crystal	symmetry	functional	result
LaKF<sub>4</sub>	P4/mmm	MS1	photon energy at which the absorption coefficient reaches 10 μm⁻¹ 7.768 eV; R(589 nm) 4.305 %; refractive index n (λ = 589 nm) 1.524; 589 nm extinction coefficient 0.000; refractive index n (λ = 193 nm) 1.679; 193 nm extinction coefficient 0.000
L21 FeCo<sub>2</sub>Ge	-	DFT-HSE06	C<sub>44</sub> 137.0 GPa; maximum spin magnetic moment on a single atom 3.309 μ_B; Hill-averaged Poisson ratio 0.273; longitudinal wave velocity of the polycrystalline aggregate 6.213 km s⁻¹; transverse wave speed c<sub>T</sub> in a polycrystalline solid 3.473 km s⁻¹; θ<sub>D</sub> from elastic constants 507.2 K